DFT results

formula; symmetry; functional; average Ga-site bond length (first coordination sphere) [Å]
monoclinic Ga4S3Te3; #8; PBE+D3(BJ); 2.682